Computed values

Zr2Co2In [Cmmm] by r2SCAN -> formation energy -0.32 eV per atom